gallium nitride, arsenic atom occupying a nitrogen lattice site adjacent to a scandium atom occupying a gallium lattice site, charge +2, spin 1, about Cs symmetry, nucleus: Ga with 4 N at 1.95 to 1.96 Å, 3.51 Å from the atom with the most spin by HSE06 (remark: the isotropic part lacks core polarization) -> ⁶⁹Ga A-tensor eigenvalue of least magnitude -13.1 MHz, intermediate-magnitude principal value of the ⁶⁹Ga hyperfine tensor -13.2 MHz, gallium-69 hyperfine parameter along the principal axis of strongest coupling -14.3 MHz
zinc blende SiGe, vacant silicon site adjacent to oxygen at an interstitial site, ordered alloy, total magnetic moment 0 μB for q = 0 and 1 μB for q = -1 by r2SCAN (remark: the same atoms are lower as another defect; from an extrapolated curve; such barriers missed their lab check, and real ones can be far lower) -> classical barrier for electron capture at charge state 0 (configuration-coordinate diagram) 0.30 eV
migration of the H atom deeper into Ti at its (0001) surface, without tunnelling corrections, from the most favourable site in the first 2.15 Å below the surface to the most favourable one 2.15–4.3 Å deep, 1.9 H atoms/nm² by RPBE + harmonic transition-state theory on rescaled rev-vdW-DF2 geometries and vibrations (remark: the same calculation in rev-vdW-DF2 missed its lab check; magnetic, but relaxed without spin) -> log10 k (k in s⁻¹) at 200 °C 8.0, log10 k (k in s⁻¹) at 300 °C 8.9, log10 k (k in s⁻¹) at 400 °C 9.6
atomic N adsorbed on α-quartz SiO2(10-10) with 7.6 vicinal silanols per nm², coverage 0.76 per nm² by r2SCAN+rVV10 (remark: at best metastable, as a reacted form is lower in r2SCAN+rVV10; a bond of the surface opens) -> minimum N-Si distance between adsorbate N and surface Si 1.76 Å, minimum N-O distance between adsorbate N and surface O 1.40 Å
nickel (space group Fm-3m), kink in a densely packed, square-faceted step of type A on the (111) facet, calculated on vicinal (659) with 8.1 Å wide terraces and a kink–kink distance of 8.6 Å, no reconstruction by r2SCAN+rVV10 on rescaled PBEsol geometries (remark: this method missed its lab check) -> kink formation energy E<sub>k</sub> 175 meV, estimated mean kink–kink distance for noninteracting thermal kinks at T = 25 °C 110 nm, estimated mean kink–kink distance for noninteracting thermal kinks at T = 200 °C 9.2 nm, estimated mean kink–kink distance for noninteracting thermal kinks at T = 400 °C 2.8 nm
heavily doped GaAs (F-43m) with 1.56% substitution of Ga by Zr ([Zr] = 3.4×10²⁰ cm⁻³), periodically doped with neutral impurities, r2SCAN cell parameters from before doping, excluding SOC by r2SCAN (remark: not checked against measurements; dopant states pin the Fermi level, so the carrier count is an estimate) -> Fermi level position with respect to the conduction band edge (E<sub>F</sub> − E<sub>c</sub>) 0.172 eV
indium arsenide, vanadium atom occupying an indium lattice site, defect conc. 1E20/cm³, zero charge, 2 unpaired e⁻ by HSE06 (partly with r2SCAN force constants) + T-matrix and Boltzmann transport (remark: the same calculation in r2SCAN missed its lab check; leaves out scattering by the defect's spin or reorientation) -> lattice thermal conductivity reduction at 300 K 26 %, defect-induced thermal resistivity at 300 K 13 m K/kW
GaF<sub>3</sub>(01-12) (5-fold-coordinated site), ligand transfer F* + HBr → Br* + HF, which hands Br to a top Ga atom (originally bonded to 5 F), 2.01 nm² slab cell by ωB97M-V//r2SCAN+rVV10 (remark: r2SCAN+rVV10 missed its lab check on barriers; a higher saddle may lie on the way; a lower path may exist; the saddle covers only a later part of the step; the saddle covers only part of the step) -> barrier for the reverse step, starting from the adsorbed products 1.21 eV
(111) face of bare iridium, ordered monolayer of the phosphonic acid C10H6F17O3P (R-PO(OH)2 → RPO3H* + ½ H2, R = 1H,1H,2H,2H-perfluorodecyl), 3.14 × 10¹⁴ molecules/cm², 2 per cell by BEEF-vdW on rev-vdW-DF2 geometries (remark: this kind of calculation missed its lab check; such changes were mostly too negative) -> work function change upon coating -0.16 eV
clean Si<sub>0.25</sub>Ge<sub>0.75</sub>(001)-2×1 slab, band of the Si-H stretch of SiH bonded to two Ge and Si (one mode per cell) at the reacting site after the step PH3(g) → PH2* + H* (at the two atoms of one dimer (bare Si and bare Si)), 2.5 nm² per periodic cell by r2SCAN+rVV10 (remark: the product may have lower forms) -> mean bond length ⟨r⟩ of the stretching bonds 1.491 Å, Cartesian spring constant between the bonded atoms along the internuclear axis 16.3 eV/Å²
SiH<sub>3</sub>N(CH<sub>3</sub>)<sub>2</sub> adsorbed on Ru/Si-terminated CsCl-type RuSi(110) precovered with 7.2 Cl per nm², slab cell with a surface area of 0.97 nm² by rev-vdW-DF2 (remark: the surface itself rearranges; the layer rearranges into a higher form than its reference, and a lower one may exist) -> net atoms-in-molecules (AIM) charge of the adsorbate 0.33 e, adsorbate-induced work function change -0.66 eV, highest-frequency harmonic mode of the adsorbate 3015 cm^-1
single Si adatom on clean TiC(100) by transition-state theory on rev-vdW-DF2 with r2SCAN+rVV10's prefactor (remark: the same calculation in r2SCAN+rVV10 missed its lab check on barriers) -> single-path hopping rate in the most favourable direction at 25 °C 1.7e+08 s⁻¹, single-path hopping rate in the most favourable direction at 100 °C 1.2e+09 s⁻¹, single-path hopping rate in the most favourable direction at 250 °C 1e+10 s⁻¹, single-path hopping rate in the most favourable direction at 400 °C 3.4e+10 s⁻¹
HfO<sub>2</sub>, tetragonal, S.G. P42/nmc, cation sites 6.25% Si and 6.25% Sn, fully relaxed, single Hf<sub>28</sub>Si<sub>2</sub>Sn<sub>2</sub>O<sub>64</sub> SQS by LDA (remark: the same calculation in r2SCAN+rVV10 missed its lab check; the tetragonal cell is distorted, and is tetragonal only on average; functionals disagree widely) -> average clamped static dielectric constant 34.2, lowest principal low-frequency permittivity at constant strain, electronic plus ionic 17.3, intermediate principal static κ at fixed strain 40.0, highest principal static k value at fixed strain 45.2
added Mo atom in a-Na<sub>2</sub>Si<sub>2</sub>O<sub>5</sub>, q = +2, E<sub>F</sub> = E<sub>g</sub>/2 above the VBM, average of the lowest-energy sites of all cells by HSE06 on r2SCAN geometries (remark: not checked against measurements; a learned potential made the glass) -> E<sub>sol</sub> vs. isolated Mo atom -3.80 eV
hydroxylated m-HfO<sub>2</sub>(-111) with terminal and bridging OH coverages of 2.3 and 2.3 nm⁻², N atom (in C4H12GaN2; bonded to 2 C and Ga, and to Hf of the surface; one of 2 alike) of the adsorbed product of the step O-H* + Ga(NMe2)3 → O-Ga(NMe2)2* + HNMe2, coverage 0.76 × 10¹⁴ cm⁻² by r2SCAN ΔSCF on r2SCAN+rVV10 geometries (remark: not checked against measurements; the product may have lower forms) -> core-level N 1s binding-energy shift (relative to N bonded to 2 C and Ga in gaseous Ga(NMe2)3) 0.04 eV, initial-state part of the N 1s shift (relative to N bonded to 2 C and Ga in gaseous Ga(NMe2)3) 1.26 eV, final-state (screening) part of the N 1s shift (relative to N bonded to 2 C and Ga in gaseous Ga(NMe2)3) -1.22 eV
Bi-doped Σ11 (332)[1-10] symmetric tilt grain boundary in fcc Cu, solute concentration at the boundary of 1 atom/1.20 nm² by RPBE (remark: the same calculation in r2SCAN missed its lab check) -> lowest segregation energy, referenced to a substitutional site in bulk Cu (negative values favour segregation) -0.97 eV
β-Si<sub>3</sub>N<sub>4</sub>(0001) with 6.0 OH/nm² and 6.0 NH/nm², band of the O-H stretch of hydrogen-bonded OH bonded to Si (the higher in wavenumber of 2 such; 2 modes per cell) at the reacting site after the step O-H* + Hf(NMe2)4 → O-Hf(NMe2)3* + HNMe2, 1.5 nm² per periodic cell by r2SCAN+rVV10 (remark: such values missed their lab check in r2SCAN+rVV10; the product may have lower forms; rough for a hydrogen-bonded group) -> anharmonic frequency (Morse estimate) 3298 cm^-1
α-quartz GeO2 (space group P3121), interstitial Fe by r2SCAN (remark: a lower state may be missing) -> N<sub>unpaired</sub> (q = +3) 5, N<sub>unpaired</sub> (q = +2) 4, N<sub>unpaired</sub> (q = +1) 3, on-site magnetic moment of Fe in the +3 charge state, integrated over the PAW sphere 4.11 Bohr magnetons, on-site magnetic moment of Fe in the +2 charge state, integrated over the PAW sphere 3.63 Bohr magnetons, on-site magnetic moment of Fe in the +1 charge state, integrated over the PAW sphere 3.21 Bohr magnetons
SiH<sub>3</sub>N(CH<sub>3</sub>)<sub>2</sub>(ads) → SiH<sub>2</sub>N(CH<sub>3</sub>)<sub>2</sub>(ads) + H(ads) on NbSi<sub>2</sub>(10-12) (Si termination, F precoverage 16.3 nm⁻²), slab cell with a surface area of 1.53 nm² by harmonic transition-state theory on optB88-vdW//rev-vdW-DF2 (remark: the same calculation in rev-vdW-DF2 missed its lab check on clean surfaces' barriers; the surface itself rearranges; it may split as it lands; the layer has a lower arrangement that the search missed; the layer rearranges into a higher form than its reference, and a lower one may exist; may include a further rebuilding of the surface; may be too fast, as any rise to the separated fragments isn't counted) -> base-10 logarithm of the forward reaction rate constant in s⁻¹ at 200 °C 0.8, base-10 logarithm of the forward reaction rate constant in s⁻¹ at 300 °C 2.7, base-10 logarithm of the forward reaction rate constant in s⁻¹ at 400 °C 4.1
cobalt disilicide (space group Fm-3m), free-standing (110) nanofilm (thickness 1.13 nm), 6 atomic layers thick, top surface covered by an ordered chlorine overlayer at 5 atoms nm⁻² by PBEsol on rescaled r2SCAN geometries (remark: this method missed its lab check on elements' work functions) -> (Φ<sub>top</sub> + Φ<sub>bottom</sub>)/2 4.92 eV
hafnium carbide (space group Fm-3m), tungsten diffusing by the vacancy mechanism, substitutional on the Hf site, paired with V_Hf by r2SCAN (remark: not checked against measurements) -> solute–vacancy binding enthalpy at 0 K (positive when the pair is bound) 0.72 eV
molybdenum monocarbide (space group P-6m2), V_Mo–F complex by RPBE on rescaled r2SCAN geometries (remark: not checked against measurements) -> log₁₀(N<sub>vac</sub>/N<sub>host</sub>) for a trapped F fraction of 0.5 at T = 100 °C -51.4, log₁₀(N<sub>vac</sub>/N<sub>host</sub>) for a trapped F fraction of 0.5 at T = 400 °C -28.8, log₁₀(N<sub>vac</sub>/N<sub>host</sub>) for a trapped F fraction of 0.5 at T = 800 °C -18.3
V2AlC (space group P63/mmc), O trapped at a vacancy of Al, O next to 2 Al and 2 V, including the vacancy's formation, O taken from O2 gas, removed Al referred to the pure element by PBEsol on rescaled r2SCAN geometries (remark: not checked against measurements) -> E<sub>sol</sub> (no ZPE) -0.62 eV, impurity solution energy after r2SCAN zero-point correction -0.58 eV
zircon-type ZrSiO<sub>4</sub>, fluorine atom occupying an oxygen lattice site adjacent to a vacant oxygen site, charge 0, spin 1/2, about Cs symmetry, nucleus: Zr with 7 O at 2.08 to 2.29 Å and 1 F at 2.09 Å, 4.37 Å from the atom with the most spin by HSE06 (remark: hardly checked against measurements for such a metal; this charge is never the stable one; much of the isotropic part may be the PAW potential's error; the isotropic part is numerically unsure by about 3 MHz; the orbital term is left out, and may be large; the isotropic part lacks core polarization) -> isotropic ⁹¹Zr HFCC -10.9 MHz